Crystal; Symmetry; Case; Method; Remark; Work function Φ [eV]
InNiPdY; -; (110) film, thickness ≈ 9 Å; r2SCAN; -; 3.41
MgPd3Au3; P63/m; (10-10) surface, 12.8 Å film; HSE06; -; 4.69
MoNb₂Ge₆(001) surface; C222; 13.4-Å-thick slab; PBEsol; -; 4.13
GaTi₄C₂S(112̄0) surface; P6̄m2; 6.2-Å-thick slab; r2SCAN; -; 3.46
LaMg₈(110) surface; I4/mmm; 20.3-Å-thick slab; HSEsol; -; 3.37
Zr₃Hf₂C₂N₃(110) surface; I4/mmm; 9.2-Å-thick slab; HSEsol; -; 2.57
NbZrN(101) surface; P4/nmm; 9.1-Å-thick slab; HSE06; -; 3.86
AlAu₄Pd(010) surface; Amm2; 6.0-Å-thick slab; HISS+SOC; doubtful; 4.78
Zr₄CN₃(110) surface; P4/mmm; 6.9-Å-thick slab; LDA; -; 2.96
FeTaZr₂; -; (110) film, ca. 9 Å thick, outermost iron exchanged for ruthenium; r2SCAN; -; 4.06
YB₂C₂(101) surface; I4/mcm; 12.7-Å-thick slab; r2SCAN+D3(BJ); -; 3.10
Fe₃As(111) surface; Pm3̄m; 6.2-Å-thick slab; HSE06; doubtful; 4.36